## rhombohedral indium gallium zinc oxide [No. 160], point defect Au_In, ordered model, q = +2
GGA-PBEsol results
remark: its small supercell probably lowers the symmetry
shortest Au–O distance around Au (×5): 2.03 Å
spring constant along the Au–O axis for each of the 5 nearest O atoms: 11.3 eV/Å²
distance between Au and its 6th closest O neighbour: 2.04 Å
bond-stretching force constant k between Au and its 6th closest O atom: 10.8 eV/Å²

## corundum (alumina), point defect Au_Al, q = +2
HSE results
shortest Au–O distance around Au (×3): 1.96 Å
spring constant along the Au–O axis for each of the 3 nearest O atoms: 18.7 eV/Å²
distance from Au to each of its 4th through 6th closest O neighbors: 1.97 Å
Au–O stretching force constant for the 4th to 6th nearest O atoms: 17.0 eV/Å²